DFT results

1T-titanium disulphide (P-3m1, #164) by r2SCAN+rVV10 -> calculated Eg (direct) 0.61 eV
PbGd2ZrO7 (Imma, #74) by DFT-r2SCAN -> mass per unit volume 7.94 g/cc, energy above the convex hull of competing phases 17 meV atom⁻¹, cohesive energy of the solid 6.30 eV atom⁻¹
Sr4TiO6 (R-3c, #167), (11-20) face by DFT-r2SCAN (remark: on (11−20), C next to Sr, H to O and Sr) -> ΔE‡_diss from CH4(g) (r²SCAN) 0.60 eV, r²SCAN barrier height ΔE‡ for dissociating adsorbed CH4 0.78 eV, energy of the CH4 dissociation transition state with the r2SCAN functional 0.60 eV
ZnVO3F (Pca21, #29) by DFT-HSE06 -> calculated Eg (direct) 3.68 eV
Na3Fe5O9 (C2/c, #15) by r2SCAN+U -> net spin moment 0.00 μB/atom
RuTa2O6 (P42/mnm), neutral O vacancy, O-rich by DFT-r2SCAN -> formation energy 5.23 eV
Si3P2S3 (Fm-3m), carriers: electrons by HSE06 with spin-orbit coupling where it matters, over all directions -> average electron effective mass 0.61 m_0
BaLa2ZnTe5 (I4/mcm, #140) by r2SCAN+rVV10 -> mass per unit volume 6.27 g/cc, energy above the convex hull of competing phases 39 meV atom⁻¹, cohesive energy of the solid 4.37 eV atom⁻¹
Cs2SnSeS2 (C2/m, #12) by r2SCAN+rVV10 -> net spin moment 0.00 μB/atom
Hf2N2Te (P63/mmc, #194) by DFT-HSE06 -> cell volume per atom 16.2 Å^3/atom
HoErOsB6 (Pbam, #55) by r2SCAN+rVV10 -> cell volume per atom 10.4 Å^3/atom
luzonite-type In0.25Ga0.75As by DFT-r2SCAN -> ionisation energy of a hydrogen-like donor 2.5 meV, donor Bohr radius 200.3 Å, static relative permittivity εr screening a point charge 14.6
ordered Sn0.5Ge0.5Te0.5Se0.5 (Pmc21, #26) by optB86b-vdW -> ΔEf -0.26 eV atom⁻¹
Na3Ga3W2O12 (Ia-3d, #230) by DFT-r2SCAN -> net spin moment 0.00 μB/atom
NiPd3Cu2In2 (C2/m, #12) by DFT-r2SCAN -> ΔEf -0.29 eV atom⁻¹
Cs2CuBi (Cmcm) by DFT-r2SCAN -> ΔEf -0.32 eV atom⁻¹
PtGe2Si3As2 (P-1), (110) surface by r2SCAN+rVV10 -> surface energy σ 1.26 J/m2
K2LiGdH6 (Fm-3m) by an estimate of Ce³⁺'s light (r2SCAN+U ΔSCF and a learned potential's force constants) (remark: in a strongly distorted host) -> estimated ΔE_Stokes(Ce³⁺) 0.31 eV, est. emission FWHM per band (Ce³⁺ doublet, 300 K) 324 meV
Ba4Tb8Rh14Ir9 (P2/m, #10), (0 0 1) face by DFT-r2SCAN -> work function 1.99 eV
Ca2O(SO4) (P21/c, #14) by r2SCANh -> calculated Eg (direct) 5.81 eV, mass per unit volume 3.06 g/cc, energy above the convex hull of competing phases 40 meV atom⁻¹
PbMn13SeS13 (R3, #146) by r2SCAN, Reuss's bound at 300 K -> r2SCAN Reuss-averaged bulk modulus at 300 K 73.9 GPa
Ti4Ir2C3 (P-3m1), (0001) surface, slab: large by DFT-r2SCAN -> F adsorption energy (r2SCAN) 0.40 eV
CaCu2(BO3)2 (I-42m, #121) by DFT-r2SCAN -> largest site-resolved magnetic moment 0.66 μ_B, saturation magnetization 0.00 T, energy advantage of parallel spin alignment over the best alternative arrangement -18 meV per magnetic atom
ordered Hf0.5ZrTi0.5Si3Se (P4mm, #99) by DFT-r2SCAN -> modulus of rigidity 69 GPa, Young modulus 171 GPa
PbV2O7 (Pa-3, #205) by r2SCAN+U -> net spin moment 0.00 μB/atom
Ba3LaH9 (P3m1) by DD-r2SCANH with spin-orbit coupling -> calculated band gap 3.38 eV
Ru3Al2Si (Cmmm, #65) by DFT-r2SCAN -> net spin moment 0.00 μB/atom
Sc3IrMo4O16 (Immm, #71) by r2SCAN+U -> ΔEf -2.48 eV atom⁻¹
Hf4ZnPb2 (I4/mmm, #139) by r2SCAN+rVV10 -> mass per unit volume 11.93 g/cc, cohesive energy of the solid 5.04 eV atom⁻¹, density of states at the Fermi energy 0.537 per eV per atom
Li2Ni2InO5 (C2/m, #12) by DFT-r2SCAN -> cell volume per atom 9.4 Å^3/atom
AgNiVO4 (R-3, #148) by r2SCAN+rVV10 -> net spin moment 0.00 μB/atom
SiTe2 (silicon ditelluride) (P42/nmc, #137) by HSE06+D3 -> net spin moment 0.00 μB/atom